AlB2-type TaB₂ by optB88-vdW => average DOS within approximately ±0.4 eV of the Fermi level 0.321 states/eV per atom
Rh2Al3 (space group P-3m1) by hybrid DFT (HSE06) => average DOS within approximately ±0.4 eV of the Fermi level 0.425 states/eV per atom